First-principles data

At the LAK on r2SCAN geometries level, an O atom (bonded to 1 Ga and 2 Zn; 3.12 Å from the defect) at interstitial H (charge -1; as H on metal; nearest metals Ga at 1.8 Å, Zn at 1.8 Å, Zn at 2.0 Å, Ga at 2.7 Å and In at 3.5 Å) in amorphous InGaZnO4 (cooled at 270 K/ps) (remark: such values missed their lab check; a learned potential made the glass; usually not the lowest form at this charge) shows a ¹⁷O quadrupole coupling constant (C_Q) of 5.02 MHz.